Computed values

Crystal; Case; Method; Remark; Electronic energy of TS2 (Ge-O bond cleavage) relative to the separated reactants [kJ mol⁻¹]
acid hydrolysis of the Ge–O bond in Ge(OH)3-OSiH3 (a cluster model of SiGe oxide) with aqueous H3O⁺; no explicit water beyond the model, etchant concentration 1 mol·L⁻¹, associative mechanism; ωB97M-V/SMD//B3LYP-D4; "this method missed its lab check; the vibrations don't confirm a saddle; with so few waters the separated reactants lie too high, so the etchant seems too reactive"; 1.3